Simulation summary

Compound & Symmetry & System & Theory & Remark & Result \\
\hline
c-In2O3 & - & N incorporated on the O sublattice, charge 0, spin 1/2, about C1 symmetry, nucleus: N with 4 In at 2.13 to 2.48 Å, part of the defect and with the most spin & r2SCAN on HSE06 geometries & in a test radical the isotropic part was over 25% off the all-electron value & isotropic hyperfine parameter A_iso of ¹⁴N 49.4 MHz; ¹⁴N anisotropic hyperfine constant b (A∥ = a + 2b) 36.1 MHz \\
β-Si3N4 & - & pair made of Ge incorporated on the Si sublattice and C incorporated on the N sublattice, charge 0, spin 1/2, on the N site with 3 Si at a mean 1.73 Å, about Cs symmetry, nucleus: N with 3 Si at 1.73 Å, 2.85 Å from the atom with the most spin, mean of 2 alike & PBEsol on HSE06 geometries & - & isotropic hyperfine parameter A_iso of ¹⁴N 2.16 MHz; ¹⁴N anisotropic hyperfine constant b (A∥ = a + 2b) 1.02 MHz; ¹⁴N nuclear quadrupole coupling constant -2.11 MHz; N↑ − N↓ in the atom's Voronoi cell 0.017 electrons \\
α-quartz SiO2 & P3221 & N incorporated on the O sublattice, charge 0, spin 1/2, about C1 symmetry, nucleus: N with 2 Si at 1.70 to 1.71 Å, part of the defect and with the most spin & PBEsol on HSE06 geometries & - & isotropic hyperfine parameter A_iso of ¹⁴N 17.1 MHz; ¹⁴N anisotropic hyperfine constant b (A∥ = a + 2b) 36.7 MHz; ¹⁴N nuclear quadrupole coupling constant 5.44 MHz; N↑ − N↓ in the atom's Voronoi cell 0.814 electrons \\
sinoite (Si2N2O) & - & antisite O on the N sublattice, charge -2, spin 1/2, about C1 symmetry, nucleus: N with 3 Si at 1.71 to 1.82 Å, 1.82 Å from the atom with the most spin & DD-PBE0 on HSE06 geometries & this charge is never the stable one & isotropic hyperfine parameter A_iso of ¹⁴N 36.7 MHz; ¹⁴N anisotropic hyperfine constant b (A∥ = a + 2b) 1.95 MHz; ¹⁴N nuclear quadrupole coupling constant -2.08 MHz; N↑ − N↓ in the atom's Voronoi cell 0.050 electrons \\
wurtzite GaN & P63mc & N on Ga's site, charge -1, spin 1/2, about Cs symmetry, nucleus: N with 2 N at 1.46 Å, part of the defect and with the most spin & DD-PBE0 on HSE06 geometries & - & isotropic hyperfine parameter A_iso of ¹⁴N 41.6 MHz; ¹⁴N anisotropic hyperfine constant b (A∥ = a + 2b) 39.6 MHz; ¹⁴N nuclear quadrupole coupling constant 4.54 MHz; N↑ − N↓ in the atom's Voronoi cell 0.674 electrons \\
wurtzite AlN & P63mc & P on Al's site, charge -3, spin 1/2, about C1 symmetry, nucleus: N with 3 Al at 1.79 to 1.80 Å, 2.65 Å from the atom with the most spin & DD-PBE0 on HSE06 geometries & this charge is never the stable one & isotropic hyperfine parameter A_iso of ¹⁴N 33.5 MHz; ¹⁴N anisotropic hyperfine constant b (A∥ = a + 2b) 6.77 MHz; ¹⁴N nuclear quadrupole coupling constant 0.20 MHz; N↑ − N↓ in the atom's Voronoi cell 0.139 electrons \\
zircon-type HfSiO4 & - & N incorporated on the O sublattice, charge +2, spin 1/2, about C1 symmetry, nucleus: N with 1 O at 1.41 Å, 1 Si at 1.84 Å and 1 Hf at 2.19 Å, part of the defect and with the most spin & PBEsol on HSE06 geometries & a lower, rearranged state exists & isotropic hyperfine parameter A_iso of ¹⁴N 24.3 MHz; ¹⁴N anisotropic hyperfine constant b (A∥ = a + 2b) 36.5 MHz; ¹⁴N nuclear quadrupole coupling constant -5.91 MHz; N↑ − N↓ in the atom's Voronoi cell 0.695 electrons \\
hexagonal BN & - & pair made of a H interstitial defect and a B vacancy, at the measured lattice, charge -1, spin 1/2, about C2v symmetry, nucleus: N with 3 B at 1.43 to 1.47 Å, 2.45 Å from the atom with the most spin, mean of 2 alike & PBEsol on HSE06 geometries & - & isotropic hyperfine parameter A_iso of ¹⁴N 7.14 MHz; ¹⁴N anisotropic hyperfine constant b (A∥ = a + 2b) 1.45 MHz; ¹⁴N nuclear quadrupole coupling constant -0.05 MHz; N↑ − N↓ in the atom's Voronoi cell 0.023 electrons \\